Computed values

| Crystal | Case | Functional | Remark | Result |
|---|---|---|---|---|
| the aqueous half-reaction [RuO4(OH)]⁻ + H⁺ + e⁻ ⇌ [RuO4]⁻ + H2O | - | LC-ωPBE-D3(BJ)/SMD//B3LYP-D4 with no outer waters | the same calculation in ωB97M-V/SMD missed its lab check; the method's mean absolute error on like measurements is 0.44 V | standard reduction potential vs SHE 2.88 V |
| HfO2:Sc (Pca2₁, 6.25% cation-site substitution, 1.56% of O sites vacant for charge balance) | zero external stress, random alloy modelled by one Hf30Sc2O63 SQS | DFT-r2SCAN | not checked against measurements | mean optical permittivity 4.67 |
| β-Si3N4(0001) termination carrying 6.0 NH2 + 6.0 NH per nm² | surface N atom (bonded to H and Si, and to Hf of the adsorbate; donating an H bond to N; level with the adsorbate-free surface's top heavy atom) beside the adsorbed product of the step N-Hf(C5H5)(NMe2)2* + NH3 → N-Hf(C5H5)(NH2)(NMe2)* + HNMe2 (earlier: HfCp(NMe2)3 binds at N-H and loses NMe2 as HNMe2), coverage = 0.67/nm2 | HSE06 ΔSCF on r²SCAN+rVV10 geometries | its lab check passed, but had no case like this; the product may have lower forms | core-level N 1s binding energy (from the vacuum level of the adsorbate-free surface, calibrated to one measured line) 400.38 eV; core-level N 1s binding-energy shift (relative to the substrate's own line) -0.06 eV |
| substitutional Mg on an In site with added H near the amorphous Al2O3/amorphous In3GaZn2O8 interface | at a depth of 2.4 Å in amorphous In3GaZn2O8 from interface 1 | DFT-r2SCAN | one site in one model; one charge is only metastable; the glass itself may hold the carrier; the same calculation in HSE06 missed its lab check | transition level above valence band of amorphous In3GaZn2O8 (+1/0) -0.28 eV |